Calculated properties

## (2×1)-reconstructed Si(100) surface with one H per dimer atom, of which 6.8 per nm² are then replaced with Cl, recoil ejection of Cl from the surface, PKA: outermost Cl with 1 Cl–Si bond to the surface, direction: outward normal, cell: 1.18 nm², temperature: 0 K
HSE06 on r2SCAN geometries results
remark: the same calculation in r2SCAN missed its lab check on differences between elements' cohesive energies
vertical dissociation energy for removing a neutral chlorine atom at fixed geometry: 4.06 eV